| Compound | Space group | Case | Functional | Lowest optical phonon at the zone centre (negative if imaginary) [cm⁻¹] |
|---|---|---|---|---|
| CaF2-type NiSi2 | - | +0.75% equibiaxial strain in (001) | r²SCAN | 314.7 |
| Ag2BaSnZn | Imm2 | - | GGA-PBEsol | 51.10 |